PBEsol gives orthorhombic Mn₃AlB₄ in Pmmm (-1% biaxial strain in the (001) plane) an energy relative to the unstrained structure of 3.029 meV per atom and an average in-plane stress (tensile positive) of -5.804 GPa. MACE-MPA-0 (machine-learned potential) gives trigonal MnFe₂Co₄Pt₂ in P3m1 (+2% biaxial strain in the (0001) plane, other dimensions held) an energy relative to the unstrained structure of 12.00 meV per atom and an average in-plane stress (tensile positive) of 7.216 GPa. LDA predicts that tetragonal TiNbN₂ in P4/mmm (+1.6% biaxial strain in the (001) plane) (remark: doubtful) has an energy relative to the unstrained structure of 11.48 meV per atom. SevenNet-0 (machine-learned potential) predicts that orthorhombic Cu₂TiSe₂Te in Imm2 (+3% biaxial strain in the (001) plane, other dimensions held) has an energy relative to the unstrained structure of 10.73 meV per atom and an average in-plane stress (tensile positive) of 2.258 GPa. PET-OMat-S (machine-learned potential) predicts that triclinic LuSeO₃F in P1̄ (-0.5% biaxial strain in the (001) plane) (remark: doubtful) has an energy relative to the unstrained structure of 0.297 meV per atom and an average in-plane stress (tensile positive) of -0.609 GPa. SevenNet-l3i5 (machine-learned potential) predicts that trigonal CrMoCN in P3m1 (-1% biaxial strain in the (0001) plane) has an energy relative to the unstrained structure of 4.060 meV per atom and an average in-plane stress (tensile positive) of -6.836 GPa. MACE-MPA-0+D3(BJ) (machine-learned potential) gives tetragonal LiO₂Br in P4₂/ncm (+2.4% biaxial strain in the (001) plane) an energy relative to the unstrained structure of 2.249 meV per atom and an average in-plane stress (tensile positive) of 1.010 GPa. PET-OMat-S (machine-learned potential) gives orthorhombic Fe₂PdAl₂B₂ in Cmmm (-0.8% biaxial strain in the (001) plane) an energy relative to the unstrained structure of 1.328 meV per atom and an average in-plane stress (tensile positive) of -2.517 GPa. GFN1-xTB (tight binding) predicts that tetragonal WPd₈ in I4/mmm (+2.4% shear strain between [100] and [001]) has an energy relative to the unstrained structure of 1.633 meV per atom and a stress in shear of 1.388 GPa. PET-OMAD-S+D3(BJ) (machine-learned potential) predicts that orthorhombic InAlSe₃ in Cmc2₁ (-1.5% biaxial strain in the (010) plane) has an energy relative to the unstrained structure of 3.862 meV per atom and an average in-plane stress (tensile positive) of -1.728 GPa. MACE-MPA-0 (machine-learned potential) gives orthorhombic Ga₂TeSe in Ima2 (-1.5% biaxial strain in the (001) plane) an energy relative to the unstrained structure of 2.263 meV per atom and an average in-plane stress (tensile positive) of -0.847 GPa. PBEsol gives Pb7SnSe8 in Fm-3m (-0.5% biaxial strain in the (001) plane) an energy relative to the unstrained structure of 0.708 meV per atom and an average in-plane stress (tensile positive) of -0.774 GPa. rev-vdW-DF2 gives trigonal Ca₂Al₂Te₅ in P3̄m1 (+1.6% biaxial strain in the (0001) plane) an energy relative to the unstrained structure of 3.374 meV per atom and an average in-plane stress (tensile positive) of 1.021 GPa. MS-PBEl predicts that rhombohedral CdHg₃S₂Te₂ in R3m (+2% uniaxial strain along [1-100], other dimensions held) has an energy relative to the unstrained structure of 2.108 meV per atom and a uniaxial stress (+ tensile, − compressive) of 1.217 GPa. PET-OMAD-S (machine-learned potential) predicts that NaLiSc2S4 in P3m1 (-4.5% biaxial strain in the (0001) plane) has an energy relative to the unstrained structure of 35.55 meV per atom and an average in-plane stress (tensile positive) of -7.188 GPa. r2SCAN predicts that inverse Heusler Fe₂CoGe (+1% uniaxial strain along [001]) (remark: doubtful: the reference from which the result counts may be unsound) has an energy relative to the unstrained structure of -0.721 meV per atom. PBEsol predicts that rhombohedral Y₃ScO₆ in R3̄ (+4.5% uniaxial strain along [0001]) has an energy relative to the unstrained structure of 11.12 meV per atom and a uniaxial stress (+ tensile, − compressive) of 6.049 GPa. LDA predicts that monoclinic Cd₆S₂Se₃Te in Cm (+1.6% biaxial strain in the (001) plane) has an energy relative to the unstrained structure of 2.677 meV per atom and an average in-plane stress (tensile positive) of 0.976 GPa. MACE-MPA-0 (machine-learned potential) gives tetragonal Ti₆IrCo in I4/mmm (+4.5% shear strain between [110] and [001]) an energy relative to the unstrained structure of 7.320 meV per atom and a stress in shear of 3.354 GPa. PBEsol predicts that Cs4CdSc2Cl12 in R-3m (+1.12% shear strain between [11-20] and [1-100]) has an energy relative to the unstrained structure of 0.139 meV per atom and a stress in shear of 0.135 GPa. PET-OMat-S (machine-learned potential) predicts that tetragonal Ta₂MnCuPt₁₂ in I4/mmm (+0.5% biaxial strain in the (001) plane) has an energy relative to the unstrained structure of 0.649 meV per atom and an average in-plane stress (tensile positive) of 1.325 GPa. PBEsol gives L12 Pd₃Sn (+3% biaxial strain in the (111) plane) an energy relative to the unstrained structure of 23.59 meV per atom and an average in-plane stress (tensile positive) of 7.392 GPa. PBEsol gives V2FeCo3 in C2 (+4.5% biaxial strain in the (001) plane) (remark: doubtful) an energy relative to the unstrained structure of 52.98 meV per atom. rev-vdW-DF2 predicts that Tl3AsSe3 in R3m (+2.25% uniaxial strain along [1-100], other dimensions held) has an energy relative to the unstrained structure of 1.254 meV per atom and a uniaxial stress (+ tensile, − compressive) of 0.559 GPa.